DFT-LDA gives LaNi6Si4 [P-6m2] a density of states N(E) averaged over approximately E_F ± 0.4 eV of 0.572 states/eV per atom.